First-principles data

Task: estimate the DFT (PBEsol) result for HfSn₃O₈ (space group P2).
Answer: lowest Γ-point phonon frequency excluding acoustic modes (imaginary reported as negative) 119.9 cm-1, one-third of the trace of the high-frequency dielectric tensor 4.629 and orientationally averaged refractive index in the long-wavelength limit 2.151

Task: estimate the GFN1-xTB (tight binding) result for boron nitride (BN) (space group P6̄m2).
Answer: lowest Γ-point phonon frequency excluding acoustic modes (imaginary reported as negative) 10.74 cm-1

Q: What does DFT (PBEsol) give for ordered HgSe₀.₅Te₀.₅ (space group R3m)?
A: The lowest Γ-point phonon frequency excluding acoustic modes (imaginary reported as negative) is 20.44 cm-1.

Task: estimate the GFN1-xTB (tight binding) result for GeSi₃C (space group R3m).
Answer: lowest Γ-point phonon frequency excluding acoustic modes (imaginary reported as negative) 54.18 cm-1

Q: What does DFT (PBEsol) give for willemite-II silicon nitride?
A: The lowest Γ-point phonon frequency excluding acoustic modes (imaginary reported as negative) is 274.2 cm-1 and the one-third of the trace of the high-frequency dielectric tensor is 4.688.
Experiment gives Si3N4 (amorphous) an electronic permittivity of 3.8.

Task: estimate the MACE-MPA-0 (machine-learned potential) result for NbScH₂ (space group Pmmm) (+2.4% strain along the [100] axis, no transverse cell relaxation).
Answer: lowest Γ-point phonon frequency excluding acoustic modes (imaginary reported as negative) 115.7 cm-1

Task: estimate the DFT (PBEsol) result for AlGa₂In₃As₆ (space group P3m1).
Answer: lowest Γ-point phonon frequency excluding acoustic modes (imaginary reported as negative) 29.34 cm-1

Q: What does DFT (PBEsol) give for ordered Hg₀.₅Zn₀.₅S₀.₅Se₀.₅ (space group R3m) (uniaxial strain ∥ [0001]: -3.6%)?
A: The lowest Γ-point phonon frequency excluding acoustic modes (imaginary reported as negative) is 27.31 cm-1.